{"formula": "MnFe4Pt2Ni", "sg": "P2/m", "case": "P2/m order", "xc": "r²SCAN", "ΔE_f [eV/atom]": -0.2}
{"formula": "hexagonal AlMn2", "sg": "P-62m, #189", "xc": "PBEsol", "net magnetic moment μ [Bohr magnetons per atom]": 0.9}